We ran r2SCAN ΔSCF on HSE06 geometries on an Al atom (bonded to 3 N at 1.86 Å; 2.1 Å from the defect's centre; 0.9 Å into the Al0.25Ga0.75N from the interface at the N face (000-1) of GaN) at an N vacancy (charge +1; 1.6 Å into the Al0.25Ga0.75N from the interface at the N face (000-1) of GaN) in a stack of pseudomorphic Al0.25Ga0.75N on GaN(0001) (remark: atoms' shifts narrowly missed their lab check; one small model of the interface; the alloy is an ordered stand-in; the frozen core made Al's shifts 12% off in test molecules) and found that its Al 2p binding energy shift with respect to the same atom without the defect is 0.74 eV. When an Al atom (bonded to 1 H at 1.70 Å and 4 As at 2.44 to 2.76 Å; bonded to the added H; 3.9 Å into the Al0.25Ga0.75As from the interface) at interstitial H (charge -1; 4.8 Å into the Al0.25Ga0.75As from the interface) in a stack of coherent epitaxial film of Al0.25Ga0.75As on the (001) surface of GaAs is calculated with r2SCAN ΔSCF on HSE06 geometries (remark: atoms' shifts narrowly missed their lab check; one small model of the interface; the alloy is an ordered stand-in; the frozen core made Al's shifts 12% off in test molecules), the Al 2p XPS chemical shift relative to the average binding energy inside defect-free Al0.25Ga0.75As is -0.74 eV. When Bi on Al's site in rhombohedral LaAlO3 (R-3c) (charge 0, atom: Al with 6 O at 1.78 to 1.95 Å, 3.8 Å from the defect) is calculated with r2SCAN ΔSCF (remark: such values missed their lab check, which had only other elements), the Al 2p XPS chemical shift relative to the defect-free host is -0.31 eV, the Al 2p BE shift due to initial-state effects, relative to the perfect lattice is -0.27 eV and the core-hole screening component of the aluminum 2p XPS chemical shift vs. the defect-free crystal is -0.04 eV. When La on Al's site next to interstitial H in alpha-Al2O3 (R-3c) (charge +1, atom: Al with 6 O at 1.84 to 1.98 Å, 2.3 Å from the defect) is calculated with r2SCAN ΔSCF (remark: such values missed their lab check, which had only other elements), the Al 2p XPS chemical shift relative to the defect-free host is 0.57 eV, the Al 2p BE shift due to initial-state effects, relative to the perfect lattice is 0.57 eV and the core-hole screening component of the aluminum 2p XPS chemical shift vs. the defect-free crystal is 0.00 eV. When an Al atom (bonded to 3 O at 1.73 to 1.74 Å and 1 Cl at 2.18 Å; bonded to the added Cl; 3.9 Å into the amorphous Al2O3 from the interface) at an O vacancy with added Cl (charge +1; 2.1 Å into the amorphous Al2O3 from the interface) in a stack of amorphous Al2O3/amorphous InGaZnO4 heterostructure is calculated with PBEsol ΔSCF on HSE06 geometries (remark: atoms' shifts narrowly missed their lab check; one small model of the interface; includes a wider rearrangement of the stack; the frozen core made Al's shifts 12% off in test molecules), the Al 2p binding energy shift with respect to the same atom without the defect is 0.69 eV, the initial-state term of ΔE_B(Al 2p) relative to the same atom in the defect-free model is 0.79 eV and the final-state relaxation contribution to the Al 2p BE shift vs. the same atom with no defect is -0.10 eV. We ran HSE06 ΔSCF on r2SCAN geometries on Al on Ga's site next to Sn on Ga's site in wurtzite GaN (P63mc) (charge +1, atom: Al with 4 N at 1.87 to 1.91 Å, part of the defect) (remark: such values missed their lab check, which had only other elements) and found that its Al 2p BE shift referenced to the aluminum-on-gallium defect with charge 0 is 0.44 eV. When an Al atom (bonded to 4 O at 1.68 to 1.82 Å; 2.3 Å from the defect's centre; 1.1 Å into the amorphous Al2O3 from the interface) at an O vacancy with added H (charge +3; 0.6 Å into the amorphous Al2O3 from the interface) in a stack of amorphous Al2O3 on amorphous SiO2 is calculated with HSE06 ΔSCF (remark: atoms' shifts narrowly missed their lab check; one small model of the interface; includes a wider rearrangement of the stack; atoms move off their sites; the passivant doesn't stay bonded at the defect; the frozen core made Al's shifts 12% off in test molecules), the E_B − ⟨E_B⟩ for Al 2p (average taken inside the amorphous Al2O3 without the defect) is 2.33 eV. When an Al atom (bonded to 5 O at 1.82 to 2.02 Å; 2.9 Å from the defect's centre; 2.3 Å into the amorphous Al2O3 from the interface) at interstitial O (charge 0; 4.1 Å into the amorphous Al2O3 from the interface) in a stack of orthorhombic Hf0.5Zr0.5O2(100) on amorphous Al2O3 is calculated with PBEsol ΔSCF on HSE06 geometries (remark: atoms' shifts narrowly missed their lab check; one small model of the interface; the alloy is an ordered stand-in; a lower structure may be missing; the frozen core made Al's shifts 12% off in test molecules), the Al 2p binding energy shift with respect to the same atom without the defect is -0.05 eV, the initial-state term of ΔE_B(Al 2p) relative to the same atom in the defect-free model is -0.04 eV and the final-state relaxation contribution to the Al 2p BE shift vs. the same atom with no defect is -0.01 eV.